PBEsol predicts that Cs₂MgPbS₄ (I4̄2m, no. 121) has a Γ-point frequency of the computational cell's topmost phonon branch of 324.4 1/cm.
PET-OMAD-S (machine-learned potential) predicts that Ta2Cu2In (I4/mmm) has a V/N of 16.3 Å³ per atom.
HSE06 gives antiperovskite Li₃TeH a calculated direct gap Eg,dir of 4.565 eV.
rVV10 gives Sb2S3 (P21/c) (+1.6% biaxial strain in the (010) plane, other dimensions held) a lowest zone-center optical phonon frequency (negative if imaginary) of 24.78 1/cm.
HSE06+D3(BJ) predicts that Sn₂TaSe₄Te₂ (C2/m, no. 12) ((001)-plane biaxial strain: +0.5%) has a V/N of 25.7 Å³ per atom.
PBEsol predicts that tellurium(IV) oxide (Fdd2, no. 43) (remark: doubtful) has a lattice parameter a of 7.669 Å, a unit cell dimension b of 10.56 Å and a mean nearest-neighbour distance of 1.914 Å.
PBEsol predicts that ordered SrSb₂.₅As₀.₅ (Cm, no. 8) has a V/N of 31.1 Å³ per atom.
r2SCAN predicts that stannite Cu2CdGeSe4 (I-42m) (-1.2% biaxial strain in the (001) plane) has a strain perpendicular to the (001) plane of 1.623 %.
PET-OMat-S (machine-learned potential) predicts that HgPAs (R3m, no. 160) (remark: doubtful: it relaxed to a cell whose proportions differ from the given one's by over 8%) has a lowest zone-center optical phonon frequency (negative if imaginary) of 14.59 1/cm.
HSE06 gives ordered TiTe₀.₇₅Se₀.₂₅ (C2, no. 5) a lowest zone-center optical phonon frequency (negative if imaginary) of 105.5 1/cm.
PBEsol predicts that Hg₂Mg₂Se₃Te (P4̄m2, no. 115) ((100)-plane biaxial strain: +0.8%) (remark: without LO-TO splitting) has a highest phonon wavenumber at q = 0 (without LO–TO splitting) of 286 1/cm.
PBEsol predicts that FrGaO₂ (I4̄2d, no. 122) ((001)-plane biaxial strain: -1.2%) has a static k value of 13.8.
LDA gives NbRuC (P3m1) a density of states within about 0.2 eV of the Fermi energy of 0.721 states/eV per atom and a ⟨vF⟩ of 3.981 10⁵ m/s.
AM05 predicts that Ca₂Zn₃S₄Te (R3m, no. 160) (remark: doubtful: it includes the strain energy of another functional's geometry) has an E_form of -0.94 eV/atom.
r2SCAN predicts that L12 Ni₃Ge (Pm3̄m, no. 221) (-0.8% [111] uniaxial strain) has a density of states within about 0.2 eV of the Fermi energy of 0.580 states/eV per atom, a ⟨vF⟩ of 1.521 10⁵ m/s, a strain energy of 0.682 meV/atom and a uniaxial stress (tension positive) of -2.487 GPa.
r2SCAN gives BaCaMg (Imma, no. 74) a bulk resistivity at room temperature of 76.3 μΩ-cm.
r2SCANh predicts that Al₄NP₂As (Pm, no. 6) has a V/N of 17.9 Å³ per atom.
HSE06 predicts that Mg4Pt2GaSi (P-6m2) has a V/N of 17.3 Å³ per atom.
LDA predicts that NaBaAgSnTe₃S (P1, no. 1) (remark: doubtful: it includes the strain energy of another functional's geometry) has an E_form of -0.73 eV/atom.
PBEsol predicts that Ag₂Al₂SSe₃ (C2, no. 5) (+2.4% [100] uniaxial strain) (remark: doubtful) has an average electronic part of the relative permittivity of 7.088 and a directionally averaged long-wavelength refractive index of 2.662.
PBEsol gives Na2TiCrTe4 (P2/m) (remark: without LO-TO splitting) a highest phonon wavenumber at q = 0 (without LO–TO splitting) of 238 1/cm.
r2SCAN gives B₂NP (P4̄m2, no. 115) (under 4 GPa pressure) a volumetric change of -1.661 %.
HSE06 predicts that MgZnZrTiN₄ (P2/m, no. 10) has an E_form of -1.16 eV/atom.
RPA@r2SCAN gives K₂InH₅ (P4/mmm, no. 123) an E_form of -0.06 eV/atom.
TASK gives ScAgS₂ (R3̄m, no. 166) a calculated electronic band gap of 2.32 eV.
PBEsol predicts that cubic gallium(III) nitride ((001)-plane biaxial strain: -0.8%) has a calculated direct gap Eg,dir of 1.760 eV. Experimentally, unstrained GaN (zinc-blende, F-43m) has a band gap of 3.27 eV (approximate value).
PBEsol predicts that CdZn₃S₂Se₂ (Pm, no. 6) has a V/N of 22.1 Å³ per atom.
r2SCAN+D3(BJ) predicts that hafnium(IV) selenide (R3̄m, no. 166) (under 0.5 GPa pressure) has a lattice parameter a of 3.737 Å, a length of lattice vector c of 18.80 Å, a mass per unit volume of 7.369 g/cm³, a mean nearest-neighbour distance of 2.659 Å, a shortest center-to-vertex distance in the Hf coordination polyhedron of 2.659 Å and a largest Hf–ligand distance in the first coordination shell of 2.659 Å. Experimentally, HfSe2 (P-3m1) at ambient pressure has a density of 7.46 g/cm³.
vdW-DF-C09 gives Mg₂CdZnSe₃S (Cm, no. 8) a directional harmonic mean hole mass ⟨1/mh*⟩⁻¹ of 0.477 m₀ and a mixing enthalpy with respect to Cm Mg₂CdZnSe₄ and Cm Mg₂CdZnS₄ of -3.457 meV/atom.
PBEsol gives Zn₂Hg₂Se₂STe (Pm, no. 6) a transverse sound velocity vt of the polycrystalline aggregate of 1.666 km/s and a θD from the mean sound velocity of 188.5 K.
PBEsol predicts that Rb2HgZnF6 (Fm-3m) has an E_form of -2.27 eV/atom.
r2SCAN predicts that Au₂CuSbSe₄ (I4̄2m, no. 121) (under 1 GPa pressure) (remark: without LO-TO splitting) has a highest phonon wavenumber at q = 0 (without LO–TO splitting) of 192 1/cm.